First-principles data

When the F–F complex (F_O–F_O) in magnesium oxide (space group Fm3̄m) (charge +1, spin 1/2, about D2h symmetry, nucleus: Mg with 5 O at 2.04 to 2.10 Å and 1 F at 2.19 Å, 3.09 Å from the atom with the most spin, mean of 4 alike) is calculated with DD-PBE0 on HSE06 geometries (remark: this charge is never the stable one), the CQ(²⁵Mg) is 5.14 MHz and the integrated spin magnetization in the atom's Voronoi volume is 0.020 electrons.